DFT results

Formula & Symmetry & Case & Functional & Remark & ΔE$_{f}$ [eV] \\
\hline
orthorhombic MgCdZn$_{4}$Te$_{6}$ & Pmm2, #25 & neutral $\mathrm{Te_{i}}$, 24-atom cell, chemical potentials of the pure elements & WC & doubtful: it includes the strain energy of another functional's geometry & 1.9 \\
monoclinic ordered WS$_{1.5}$Te$_{0.5}$ & P2/m, #10 & neutral $\mathrm{Te_{W}}$ (next to 5 S and 1 Te), 24-atom cell, chemical potentials of the pure elements & HSE06+D3(BJ) & doubtful: it includes the strain energy of another functional's geometry & 5.6 \\